Computed values

Calculations on TiSTe in P-3m1 (-4.5% biaxial strain in the (0001) plane, other dimensions held) with rVV10 yield a lowest ω_opt(Γ) (< 0 if imaginary) of 39.56 cm^-1. Calculations on Ga2S2Te in I41md with DFT-PBEsol yield a lowest ω_opt(Γ) (< 0 if imaginary) of 46.91 cm^-1, a direction-averaged optical dielectric constant of 6.819, a direction-averaged n(0) of 2.611 and a n_e − n_o of -0.093. Calculations on Al2GaN2As in P3m1 with DFT-PBEsol yield a lowest ω_opt(Γ) (< 0 if imaginary) of 69.00 cm^-1. Calculations on InGa5BAs7 in R3m (+3% uniaxial strain along [0001], other dimensions held) with DFT-PBEsol yield a lowest ω_opt(Γ) (< 0 if imaginary) of 32.63 cm^-1.